Computed values

pentatitanium trisilicide (Ti5Si3) [P6_3/mcm], Pt-for-Si substitution
functional: optB86b-vdW on r2SCAN geometries
remark: not checked against measurements; a lower electronic state may exist
solution energy of Pt relative to bulk Pt and bulk Si: 0.48 eV

fluorine-doped silicate glass (SiOF) with 7 at% F (Si36F8O68 supercell), one N2 molecule, at one cell's lowest site, centred 3.18 Å from the nearest atom of the undisturbed glass, closest contact N to O 3.00 Å
functional: rev-vdW-DF2 on r2SCAN+rVV10 geometries
remark: not checked against measurements; the glass is a bond-switching model
incorporation energy relative to the isolated gas species (negative if bound): -0.26 eV

amorphous organosilicate dielectric (SiCOH) with a CH2 bridge fraction of 0.25 (model composition Si32C16O48H32), one NO molecule, at one cell's lowest site, centred 2.59 Å from the nearest atom of the undisturbed glass, closest contact O to H 2.57 Å
functional: rev-vdW-DF2 on r2SCAN+rVV10 geometries
remark: not checked against measurements; the glass is a bond-switching model; the search can miss sites where the gas takes an electron or reacts; a lower site may be missing
incorporation energy relative to the isolated gas species (negative if bound): -0.29 eV

nickel monoaluminide (NiAl) [Pm-3m], V_Ni–O complex, O next to 4 Al and 1 Ni, including the vacancy's formation, O taken from H2O with release of H2, removed Ni referred to the pure element
functional: RPBE on rescaled r2SCAN geometries
remark: not checked against measurements
solution energy without ZPE correction: 1.86 eV
dissolution energy with r2SCAN zero-point correction: 1.64 eV

titanium disilicide (TiSi2) [Fddd], V_Ti–F complex, F next to 1 Si and 1 Ti, including the vacancy's formation, F taken from HF with release of H2, removed Ti referred to the pure element
functional: RPBE on rescaled r2SCAN geometries
remark: not checked against measurements
solution energy without ZPE correction: 5.06 eV
dissolution energy with r2SCAN zero-point correction: 5.00 eV

W2C [P-31m], Al on W's site, rich limits set by the pure elements or spontaneous vacancies, ignoring other compounds
functional: optB86b-vdW on r2SCAN geometries
remark: not checked against measurements
defect formation energy of dissolved Al, W-rich chemical potentials, bulk Al reference: 0.20 eV
defect formation energy of dissolved Al, C-rich chemical potentials, bulk Al reference: 0.12 eV

hydrogenated amorphous silicon carbonitride (SiCN:H) with 21% H (modelled as Si46N32C26H28), one H2 molecule, at one cell's lowest site, centred 2.16 Å from the nearest atom of the undisturbed glass, closest contact H to H 2.15 Å
functional: rev-vdW-DF2 on r2SCAN+rVV10 geometries
remark: not checked against measurements; the glass is a bond-switching model; for the intact gas, which may also react with the glass
incorporation energy relative to the isolated gas species (negative if bound): -0.19 eV

hydrogenated amorphous silicon nitride (SiN:H) with 20% H (modelled as Si44N62H26), one CH4 molecule, at one cell's lowest site, centred 2.09 Å from the nearest atom of the undisturbed glass, closest contact H to H 1.94 Å
functional: PBE0-D3(BJ) on r2SCAN+rVV10 geometries
remark: not checked against measurements; the glass is a bond-switching model
incorporation energy relative to the isolated gas species (negative if bound): 0.27 eV